{"formula": "MnP-type WP", "sg": "Pnma", "xc": "r2SCAN", "magnetic moment [μB per atom]": 0.00}
{"formula": "SrLa2O4", "sg": "Fd-3m", "xc": "r2SCAN+rVV10", "density [g/cm³]": 5.24, "energy above competing phases [meV/atom]": 98, "cohesive energy [eV/atom]": 6.56}
{"formula": "Nb3Mo3AlSn", "sg": "R3", "xc": "r2SCAN", "formation energy [eV per atom]": -0.21}
{"formula": "Pb8PdSn7Te16", "sg": "Cm", "case": "(021) slab", "xc": "r2SCAN", "surface energy [J/m²]": 0.19}
{"formula": "Ag2ZnSnTe4", "sg": "I-4", "case": "(100) slab", "xc": "the study of adsorption in HSE06+D4 (starting from r2SCAN+rVV10's structures)", "adsorption energy of CO by HSE06+D4 [eV]": -0.48}
{"formula": "A15 Zr3Hg", "case": "(110) slab", "xc": "r2SCAN", "surface energy [J/m²]": 1.98}
{"formula": "TlCaI3", "sg": "Cmcm", "xc": "r2SCAN", "density [g/cm³]": 5.14, "energy above competing phases [meV/atom]": -1, "cohesive energy [eV/atom]": 3.01}
{"formula": "orthorhombic perovskite KNbO3", "case": "(010) slab", "xc": "r2SCAN+rVV10", "surface energy [J/m²]": 1.20}